Simulation summary

Within r2SCAN+rVV10, the etch step (*Si)GeH2Cl + HF(g) → *SiH + GeH2ClF(g) (HF breaking the last Ge-Si back bond) on H-terminated Si(111) (one H per surface Si atom) (periodic slab with a lateral area of 1.15 nm²) is found to have a length of the new Si-H bond in the product of 1.50 Å.
The etch step (*Si)Si(OH)3 + H2O(g) → *SiH + Si(OH)4(g) (H2O breaking the last Si-Si back bond; once the site has reacted with 2 H2O) on Si0.5Ge0.5(100)-(2×1), with one H on each dimer atom (at the Si that starts bonded to O at 1.63, O at 1.64, O at 1.65 and Si at 2.36 Å, whose 2.36 Å bond breaks, 1.22 nm² cell) was studied in r2SCAN+rVV10 (remark: may include the relief of strain in an etched pit; one random arrangement of the alloy), where its length of the new Si-H bond in the product equals 1.49 Å.